DFT results

formula & symmetry & theory & calculated widest gap near the Fermi level [eV] & calculated gap between filled and empty levels [eV] \\
\hline
ordered Hf0.5Zr0.5S1.25Se0.75 & P3m1 & HSE06+D3(BJ) & 1.264 & 1.264 \\